DFT results

formula & space group & method & result \\
\hline
monoclinic Pt$_{10}$NiPd & Cm & EAM (force field) & polycrystalline shear modulus in the Voigt-Reuss-Hill approximation 63.15 GPa; VRH Young's modulus 175.3 GPa; highest Γ-point phonon frequency of the simulation cell 205.4 cm⁻¹; Poisson's ratio (Hill) 0.388; polycrystalline longitudinal sound velocity 4.177 km/s; transverse sound velocity v$_{t}$ of the polycrystalline aggregate 1.786 km/s \\
trigonal Pb$_{5}$CdS$_{6}$ & P$\bar{3}$m1 & PET-MAD-S 1.6 (machine-learned potential) & polycrystalline shear modulus in the Voigt-Reuss-Hill approximation 23.06 GPa; VRH Young's modulus 61.23 GPa; C$_{11}$ 83.18 GPa; C$_{12}$ 45.98 GPa; C$_{13}$ 47.09 GPa; C$_{33}$ 85.95 GPa \\
monoclinic ordered MgZnSn$_{0.5}$Si$_{0.5}$O$_{4}$ & C2/m & SevenNet-0 (machine-learned potential) & polycrystalline shear modulus in the Voigt-Reuss-Hill approximation 55.45 GPa; VRH Young's modulus 148.0 GPa; highest Γ-point phonon frequency of the simulation cell 650.4 cm⁻¹; enthalpy of mixing ΔH$_{mix}$ from the Imma end members MgZnSnO$_{4}$ and MgZnSiO$_{4}$ 22.15 meV atom⁻¹; Poisson's ratio (Hill) 0.334; polycrystalline longitudinal sound velocity 6.795 km/s \\
MnFe2Al3 & P4/mmm & PET-OMat-S (machine-learned potential) & polycrystalline shear modulus in the Voigt-Reuss-Hill approximation 81.38 GPa; VRH Young's modulus 207.8 GPa; C$_{11}$ 224.3 GPa; C$_{12}$ 111.8 GPa; C$_{13}$ 133.9 GPa; C$_{33}$ 190.3 GPa \\
ScRh4 & I4/m & PET-MAD-S 1.6 (machine-learned potential) & polycrystalline shear modulus in the Voigt-Reuss-Hill approximation 89.91 GPa; VRH Young's modulus 232.6 GPa; C$_{11}$ 288.2 GPa; C$_{12}$ 131.1 GPa; C$_{13}$ 142.4 GPa; C$_{33}$ 279.0 GPa \\
monoclinic Cs$_{2}$InBr$_{3}$Cl$_{2}$ & Cm & DFT-PBEsol & polycrystalline shear modulus in the Voigt-Reuss-Hill approximation 3.29 GPa; VRH Young's modulus 8.85 GPa; highest Γ-point phonon frequency of the simulation cell 301.1 cm⁻¹; enthalpy of mixing ΔH$_{mix}$ from the I4mm end members Cs$_{2}$InCl$_{5}$ and Cs$_{2}$InBr$_{5}$ 2.620 meV atom⁻¹; Poisson's ratio (Hill) 0.344; polycrystalline longitudinal sound velocity 1.920 km/s \\
W4Mo5 & I4/mmm & PET-OMAD-S (machine-learned potential) & polycrystalline shear modulus in the Voigt-Reuss-Hill approximation 105.9 GPa; VRH Young's modulus 281.8 GPa; C$_{11}$ 436.7 GPa; C$_{12}$ 196.0 GPa; C$_{13}$ 196.2 GPa; C$_{33}$ 438.4 GPa \\
monoclinic FeAuSb$_{4}$ & P2/m & SevenNet-l3i5 (machine-learned potential) & polycrystalline shear modulus in the Voigt-Reuss-Hill approximation 19.27 GPa; VRH Young's modulus 53.43 GPa; Poisson's ratio (Hill) 0.387; polycrystalline longitudinal sound velocity 3.460 km/s; transverse sound velocity v$_{t}$ of the polycrystalline aggregate 1.487 km/s; Debye temperature derived from elastic moduli 174.6 K \\
tetragonal Hf$_{5}$Ru$_{4}$In & P4/mmm & PET-OMat-S (machine-learned potential) & polycrystalline shear modulus in the Voigt-Reuss-Hill approximation 65.10 GPa; VRH Young's modulus 169.5 GPa; C$_{11}$ 302.4 GPa; C$_{12}$ 77.97 GPa; C$_{13}$ 98.62 GPa; C$_{33}$ 168.7 GPa \\
tetragonal HfPd$_{2}$Ag & P4/mmm & PET-OMat-S (machine-learned potential) & polycrystalline shear modulus in the Voigt-Reuss-Hill approximation 40.62 GPa; VRH Young's modulus 111.1 GPa; C$_{11}$ 172.9 GPa; C$_{12}$ 156.1 GPa; C$_{13}$ 93.08 GPa; C$_{33}$ 225.6 GPa \\
trigonal ScAu$_{2}$AgGa$_{2}$ & P$\bar{3}$m1 & PET-OMAD-S (machine-learned potential) & polycrystalline shear modulus in the Voigt-Reuss-Hill approximation 31.39 GPa; VRH Young's modulus 85.71 GPa; C$_{11}$ 189.3 GPa; C$_{12}$ 105.2 GPa; C$_{13}$ 69.52 GPa; C$_{33}$ 125.4 GPa \\
rhombohedral ordered Cs$_{0.25}$Li$_{0.75}$Ta$_{0.25}$Nb$_{0.75}$S$_{3}$ & R$\bar{3}$ & MACE-MPA-0 (machine-learned potential) & polycrystalline shear modulus in the Voigt-Reuss-Hill approximation 27.88 GPa; VRH Young's modulus 72.10 GPa; highest Γ-point phonon frequency of the simulation cell 376.0 cm⁻¹; Poisson's ratio (Hill) 0.293; polycrystalline longitudinal sound velocity 4.869 km/s; transverse sound velocity v$_{t}$ of the polycrystalline aggregate 2.635 km/s \\
Ti3Fe5RuGe3 & Imm2 & BEEF-vdW & polycrystalline shear modulus in the Voigt-Reuss-Hill approximation 124.0 GPa; VRH Young's modulus 310.9 GPa; highest Γ-point phonon frequency of the simulation cell 312.9 cm⁻¹; Poisson's ratio (Hill) 0.253; polycrystalline longitudinal sound velocity 6.762 km/s; transverse sound velocity v$_{t}$ of the polycrystalline aggregate 3.888 km/s \\
cubic AuSnSb & P2$_{1}$3 & PET-OMat-S (machine-learned potential) & polycrystalline shear modulus in the Voigt-Reuss-Hill approximation 15.58 GPa; VRH Young's modulus 43.62 GPa; C$_{11}$ 95.62 GPa; C$_{12}$ 60.71 GPa; C$_{44}$ 14.45 GPa; Poisson's ratio (Hill) 0.400 \\
SrPdSb & P63/mmc & PET-OMat-S (machine-learned potential) & polycrystalline shear modulus in the Voigt-Reuss-Hill approximation 17.73 GPa; VRH Young's modulus 47.95 GPa; C$_{11}$ 105.2 GPa; C$_{12}$ 76.10 GPa; C$_{13}$ 34.80 GPa; C$_{33}$ 50.31 GPa \\
monoclinic K$_{2}$ScSbTe$_{4}$ & P2/m & PET-OMAD-S+D3(BJ) (machine-learned potential) & polycrystalline shear modulus in the Voigt-Reuss-Hill approximation 20.62 GPa; VRH Young's modulus 51.65 GPa; Poisson's ratio (Hill) 0.252; polycrystalline longitudinal sound velocity 3.520 km/s; transverse sound velocity v$_{t}$ of the polycrystalline aggregate 2.026 km/s; Debye temperature derived from elastic moduli 212.8 K \\